First-principles data

Compound & Symmetry & Case & Method & V/N [A^3/atom] \\
\hline
tetragonal BaCaTi$_2$O$_6$ & P4mm & (001)-plane biaxial strain: -3% & GGA-PBE & 13.5 \\